r2SCAN predicts that Ni₆Pt₅Cu (#71) has a saturation magnetization of 0.52 T and a degree of spin polarisation at the Fermi energy of -67 %.
r2SCAN predicts that CoPd5Pt6 (Immm) has a maximum ρλ over the transport axes of 8.48 ×10⁻¹⁶ Ω m² and a charge-current spin polarization Pj of 23 %.